Simulation summary

compound & symmetry & case & functional & remark & result & experiment \\
\hline
(21$\bar{3}$1) hexagonal Ti$_3$N surface & #182 & - & r2SCAN & - & surface energy 2.49 J/m2 & - \\
orthorhombic Th$_3$As & #57 & - & r2SCAN & - & density 10.45 g/cm³; energy above competing phases 164 meV/atom; cohesive energy 5.81 eV/atom; states at Fermi level 0.91 per eV per atom & - \\
TiRh2Zn & Fm-3m & - & r2SCAN & - & bulk modulus 214 GPa & - \\
tetragonal Ag$_3$SbO$_4$ & #76 & nonmagnetic calculation & r2SCAN & - & density 7.58 g/cm³; cohesive energy 3.59 eV/atom & - \\
hexagonal Tl$_2$Hf$_5$B$_8$ & #187 & - & PBEsol & - & formation energy -0.84 eV/atom & - \\
rhombohedral ordered In$_{1.5}$Al$_{0.5}$O$_3$ & #148 & - & r2SCAN for the defects, against the other code's G0W0 band edges & - & p-type doping limit above G0W0's valence-band top 1.42 eV; n-type doping limit below G0W0's conduction-band bottom -1.38 eV & - \\
trigonal Pt$_{14}$Te$_{25}$ & #143 & - & optB86b-vdW & - & volume 24.5 Å³/atom & - \\
rhombohedral Zr$_2$AsTe$_2$ & #166 & - & rev-vdW-DF2 & - & calculated band gap 0.00 eV & - \\
tetragonal PtTa$_4$C$_4$ & #87 & - & PBEsol & - & volume 12.2 Å³/atom & - \\
orthorhombic Sn$_2$HfO$_6$ & #51 & - & HSE06 & - & calculated least direct gap 3.14 eV; calculated band gap with spin-orbit coupling 3.14 eV & - \\
AgGaTeS & Cc & - & r2SCAN+rVV10 & - & bulk modulus 58 GPa & - \\
ZnSnSbAs & Cc & - & HSE06 & - & calculated band gap 0.52 eV & - \\
cubic Be$_{27}$PoS$_{26}$ & #216 & - & r2SCAN & - & formation energy -1.16 eV/atom & - \\
rhombohedral TaHfB$_4$ & #160 & - & r2SCAN & - & density 11.48 g/cm³; energy above competing phases 26 meV/atom; cohesive energy 7.39 eV/atom; states at Fermi level 0.17 per eV per atom & - \\
WMoSe4 & Pm & - & HSE06+D3 & - & volume 18.9 Å³/atom & - \\
rhombohedral HfRbAsSe & #160 & - & r2SCAN & - & volume 27.2 Å³/atom & - \\
ScGeSe & P4/nmm & - & r2SCAN & - & magnetic moment 0.00 μB/atom & - \\
tetragonal HgRaTe$_2$ & #140 & - & r2SCAN+rVV10 & - & bulk modulus 25 GPa & - \\
ScZrAs2 & R-3m & - & r2SCAN & - & density 5.84 g/cm³; energy above competing phases 14 meV/atom; cohesive energy 5.32 eV/atom; states at Fermi level 0.43 per eV per atom & - \\
SiO2 & C2/c & - & r2SCAN & - & density 2.94 g/cm³; energy above competing phases 29 meV/atom; cohesive energy 6.44 eV/atom & SiO2 (phase not stated): density 2.65 g/cm³ (crystalline); SiO2 (quartz, P3121): cohesive energy 434 kcal/mol \\
(101) orthorhombic ZnY$_2$ surface & #62 & - & r2SCAN & - & work function 3.25 eV & - \\
Ag23PbHgO4(PO4)7 & P1 & (1-11) surface & r2SCAN & may be polar & surface energy 0.45 J/m2 & - \\
rhombohedral Ga$_2$Sc$_3$Fe$_2$O$_{10}$ & #166 & - & r2SCAN & - & formation energy -2.70 eV/atom & - \\
InAlP2 & Pmn21 & - & HSE06 with spin-orbit coupling where it matters, at 300 K & - & density-of-states mass of the holes in HSE06 1.17 mₑ & - \\